Computed values

Within ωB97X-D3(BJ), the reactant complex of the gas-phase ligand exchange Rh(EtCp)(CO)2 + Al(CH3)3 → Rh(CH3)(CO)2 + Al(EtCp)(CH3)2 (in the singlet electronic state) is found to have a Al-C distance (bond that the reaction forms) of 3.26 Å and a Al-C Mayer bond order (bond that the reaction forms) of 0.02.
Within ωB97X-D3(BJ), an intermediate of the gas-phase ligand exchange TaCp(CO)4 + AlCl3 → TaCl(CO)4 + AlCpCl2 (on the singlet surface, new bonds made with the old ones still present) is found to have a Al-C distance (bond that the reaction forms) of 1.99 Å and a Al-C Mayer bond order (bond that the reaction forms) of 1.09.
an intermediate of the gas-phase ligand exchange NiCp(NO) + AlCl3 → NiCl(NO) + AlCpCl2 (singlet, with both the old and the new bonds) was studied in ωB97X-D3(BJ) (remark: spin-contaminated), where its Al-C distance (bond that the reaction forms) equals 2.02 Å and its Al-C Mayer bond order (bond that the reaction forms) equals 1.04.
Within ωB97X-D3(BJ), the protolytic elimination of C₂H₆ from Al(C₂H₅)F₂ + HF to form AlF₃ in the gas phase is found to have a Al-C distance (reacting bond in the first reactant) of 1.93 Å, a Al-C Mayer bond order (reacting bond in the first reactant) of 1.09, a Hirshfeld charge on the Al in the first reactant of 0.72 e, a H-F distance (reacting bond in the second reactant) of 0.93 Å and a H-F Mayer bond order (reacting bond in the second reactant) of 0.97.
the transition state for the gas-phase ligand-exchange reaction AlH(CH₃)₂ + SiH(CH₃)₃ → AlH₂(CH₃) + Si(CH₃)₄ (on the S = 0 spin surface) was studied in ωB97X-D3(BJ), where its Al-C distance (breaking bond) equals 2.04 Å, its Al-C Mayer bond order (breaking bond) equals 0.71, its Si-H distance (breaking bond) equals 1.70 Å, its Si-H Mayer bond order (breaking bond) equals 0.43, its Al-H distance (forming bond) equals 1.65 Å and its Al-H Mayer bond order (forming bond) equals 0.45.
Within ωB97X-D3(BJ), the reactant complex (RC) for the ligand-exchange reaction Ga(C₂H₅)₂(CH₃) + Al(CH₃)₃ → Ga(C₂H₅)(CH₃)₂ + Al(C₂H₅)(CH₃)₂ in the gas phase (in the singlet electronic state) is found to have a Al-C distance (bond that the reaction forms) of 3.69 Å and a Al-C Mayer bond order (bond that the reaction forms) of 0.00.